First-principles data

## Hf2ZrS3Se3 in Cm
PET-OMAD-S+D3(BJ) (machine-learned potential) results
remark: without LO-TO splitting
highest zone-center phonon frequency: 316 cm⁻¹

## Zn5S3SeTe in Imm2
Stillinger-Weber (force field) results
remark: without LO-TO splitting
highest zone-center phonon frequency: 452 cm⁻¹

## Ni2GeSi in P21/m
DFT (PBEsol) results
remark: without LO-TO splitting
highest zone-center phonon frequency: 388 cm⁻¹

## Pb2SnS2Se in P3m1
MACE-MPA-0 (machine-learned potential) results
remark: without LO-TO splitting
highest zone-center phonon frequency: 238 cm⁻¹

## Sn2ZnO3 in P21/m
r2SCAN+D3(BJ) results
remark: without LO-TO splitting
highest zone-center phonon frequency: 574 cm⁻¹

## LiCuClBr in P3m1
DFT (PBEsol) results
remark: without LO-TO splitting
highest zone-center phonon frequency: 371 cm⁻¹

## Ag2CuAl in Cm
DFT (PBEsol) results
remark: without LO-TO splitting
highest zone-center phonon frequency: 275 cm⁻¹

## CdZnCl4 in P2/m
PET-OMat-S+D3(BJ) (machine-learned potential) results
remark: without LO-TO splitting
highest zone-center phonon frequency: 246 cm⁻¹

## Rb3PtO2 in P42/mnm
SevenNet-0+D3(BJ) (machine-learned potential) results
remark: without LO-TO splitting
highest zone-center phonon frequency: 601 cm⁻¹

## CsRbO2 in Imm2
DFT (PBE) results
remark: without LO-TO splitting
highest zone-center phonon frequency: 771 cm⁻¹

## AlInO3 in R3c
DFT (PBE) results
remark: without LO-TO splitting
highest zone-center phonon frequency: 656 cm⁻¹

## ScCuP2 in P4/nmm
MACE-MPA-0 (machine-learned potential) results
remark: without LO-TO splitting
highest zone-center phonon frequency: 287 cm⁻¹

## PtPdSi2 in P21/m
DFT (PBE) results
remark: without LO-TO splitting
highest zone-center phonon frequency: 379 cm⁻¹

## Ru5Rh2 in C2/m
DFT (PBEsol) results
remark: without LO-TO splitting
highest zone-center phonon frequency: 224 cm⁻¹

## MoGeSi in I4mm
DFT (PBE) results
remark: without LO-TO splitting
highest zone-center phonon frequency: 352 cm⁻¹

## InCu3O2 in P2
SevenNet-l3i5 (machine-learned potential) results
remark: doubtful: it relaxed to a cell whose proportions differ from the given one's by over 8%; without LO-TO splitting
highest zone-center phonon frequency: 618 cm⁻¹